Computed values

formula & space group & case & experimental value & functional & theoretical energy gap [eV] \\
\hline
AlN & #216 & -3% isotropic strain within the (001) plane & unstrained AlN (zinc blende, F-43m): band gap 5.34 eV (indirect) & DSH & 5.27 \\